DFT results

compound	symmetry	case	method	result
tetragonal BaPbSn2O6	#123	applied [100]–[001] shear of +2.4%	MACE-MPA-0 (machine-learned potential)	energy relative to the unstrained structure 1.998 meV/atom; shear stress component 1.865 GPa
tetragonal Sc3InAl2N6	#99	(001) in-plane biaxial strain of +1.6%, no out-of-plane cell relaxation	PET-MAD-S 1.6 (machine-learned potential)	energy relative to the unstrained structure 7.598 meV/atom; avg. in-plane stress (+ = tension) 6.822 GPa